Computed values

| crystal | symmetry | case | method | remark | mean electron effective mass [m_e] |
|---|---|---|---|---|---|
| Sr2BiTaO6 | Pmm2 | - | DFT (PBEsol) | doubtful | 2.19 |
| ordered Sc0.8In0.2N | R-3m | +1.5% biaxial strain parallel to (10-10) | DFT (PBE) | doubtful: the result may have an error that comes from the set-up or the analysis | 0.37 |